Simulation summary

crystal; space group; case; method; remark; result
HfCuGaAl; No. 47; neutral antisite Cu on the Ga sublattice, 32-atom cell; PBEsol; -; DOS near EF (about ±0.4 eV) 0.404 states/eV per atom
Mg3Y4Ir; No. 123; Lu replacing Y (14-fold site), 1 in 16; PBEsol; -; DOS near EF (about ±0.4 eV) 0.823 states/eV per atom
BaPd2Al; No. 166; neutral antisite Pd on the Al sublattice, 52-atom cell; r²SCAN+rVV10; -; DOS near EF (about ±0.4 eV) 0.428 states/eV per atom
Ge3Sb2Se2Te4; No. 8; neutral Ge-site vacancy (site 1 of 3), 33-atom cell, from the pure elements; rVV10; -; E_form 0.76 eV
perovskite YGaO3; No. 62; (100)-oriented surface, 5.5 Å film; HSE06; -; calculated Eg 4.17 eV
CuPbF6; P-1; -; r2SCAN; -; "cell length a 5.088 angstrom; unit cell dimension b 5.118 angstrom; length of lattice vector c 5.525 angstrom"
Cs3Y3Zn3BiSe8; No. 1; close pair; SOGGA; doubtful: it includes the strain energy of another functional's geometry; energy change ΔE on forming the pair from isolated defects -1.117 eV
Cs2PoI6; Fm-3m; (111) surface, 20.3 Å film; HSE06; -; calculated Eg 2.56 eV